Q: What does r2SCAN meta-GGA give for In₃Pt₂Y₂ [C2/m, no. 12]?
A: The density of states within about 0.2 eV of the Fermi energy is 0.665 states/eV per atom.

Q: What does r2SCAN+D3(BJ)-ATM give for Ag₂Ge₄HfNb [Imma, no. 74] (remark: doubtful: it includes the strain energy of another functional's geometry)?
A: The formation enthalpy is -0.24 eV atom⁻¹.

Q: What does PET-MAD-S 1.6 (machine-learned potential) give for an Al_Ge center in GePdPt [P6₃mc, no. 186] (site fraction 1/12)?
A: The energy of substitution is -1.06 eV.

Q: What does r2SCAN meta-GGA give for a neutral Al vacancy in Ti5Ru4Al [P4/mmm] (40-atom cell)?
A: The average outward displacement of the defect's nearest neighbors is -0.061 Å and the max. displacement of host atoms is 0.111 Å.

Task: estimate the mBEEF result for Hg substituting for Al (next to 3 Ir, 2 Ni and 3 Rh) in IrRhNiAl3 [P3m1] (1 in 18) (remark: doubtful: it includes the strain energy of another functional's geometry).
Answer: energy of substitution 3.54 eV

Q: What does r2SCAN+D3(BJ)-ATM give for As substituting for O (4-fold site) in CaTiO3 [Imma] (1 in 24) (remark: doubtful: it includes the strain energy of another functional's geometry)?
A: The energy of substitution is 8.77 eV.

Task: estimate the DFT (PBEsol) result for a neutral Sc vacancy in ScRhZn4 [F-43m] (24-atom cell).
Answer: calculated E_LUMO − E_HOMO 0.000 eV

Q: What does r2SCAN meta-GGA give for Cd substituting for Sc (site 2 of 4) in Sr3Sc4O9 [R3] (1 in 8)?
A: The energy of substitution is 8.12 eV.

Q: What does DFT (PBEsol) give for Fe₅Ni₂PdPt₂ [P4/mmm, no. 123]?
A: The frequency of the lowest Γ-point optical mode (negative values denote imaginary frequencies) is 55.79 cm⁻¹.

Q: What does DFT (PBEsol) give for a Pt_Ru center (next to 4 Al and 4 Ti) in AlRu₄Ti₃ [Pmmm, no. 47] (site fraction 1/16)?
A: The energy of substitution is -0.92 eV.

Task: estimate the DFT (PBEsol) result for the (11-20) surface of ZrCuSn [P63mc] (6.6 Å film).
Answer: work function φ 4.29 eV

Task: estimate the DFT (PBEsol) result for a neutral Mn-on-Ge antisite in CaMnGe2O7 [C2] (33-atom cell, from the pure elements).
Answer: defect formation enthalpy ΔHf 0.58 eV